First-principles data

With HSE06, we obtain for the (010) surface of Sr2Zn3O5 (space group Immm) (8.4 Å film) an average distance from each atom to its closest neighbor of 2.054 Å, a vertical distance between the film's topmost and bottommost nuclei of 6.708 Å and a shortest interatomic distance d_min of 1.811 Å. Calculations on a (110) slab of C4Mo3Ta3 (space group P4mm, No. 99) (4.4 Å thick film) with r2SCAN yield an average distance from each atom to its closest neighbor of 2.101 Å, a vertical distance between the film's topmost and bottommost nuclei of 2.504 Å and a shortest interatomic distance d_min of 2.075 Å.